Computed values

hexagonal Pd₂Rh₃La (No. 191) by DFT-r2SCAN → real part of the dielectric function at 633 nm -11, dielectric loss factor ε″ at 633 nm wavelength 23
trigonal silicon monotelluride (SiTe) (No. 164) by r2SCAN+rVV10 → real part of the dielectric function at 633 nm 25, dielectric loss factor ε″ at 633 nm wavelength 36
tetragonal GaNiRh₂ (No. 123) by DFT-r2SCAN → real part of the dielectric function at 633 nm -0.55, dielectric loss factor ε″ at 633 nm wavelength 30
ScZrAg (Cmcm) by DFT-r2SCAN → real part of the dielectric function at 633 nm -2.7, dielectric loss factor ε″ at 633 nm wavelength 20